derived from G0W0 with the Bethe-Salpeter equation (from r2SCAN) predicts that KPH$_{2}$ (P2$_{1}$/m) has a theoretical mismatch between the optical gap and 3.1 eV of 0.35 eV. derived from G0W0 with the Bethe-Salpeter equation (from r2SCAN) predicts that Cs$_{5}$NaSe$_{3}$ (Amm2) has a theoretical mismatch between the optical gap and 3.1 eV of 0.27 eV.